First-principles data

Compound; Symmetry; Functional; Result
C18H32O22Y2; P-1; r2SCAN+rVV10; distance to the next valence band 0.18 eV
NiGeTe4; P2/m; r2SCAN+rVV10; "colour CIELAB (L*) 76; colour CIELAB (a*) 3; colour CIELAB (b*) 4; colour CIELAB (C*) 5"
Rb3Ac2PuO6; C2/m; r²SCAN; "electron mass (at 3° from a) 0.39 m_e; electron mass (across that direction) 0.50 m_e"
TaVMo3; Cmcm; r²SCAN; "interband ε2 (3 eV) 21; interband ε2 (5 eV) 18"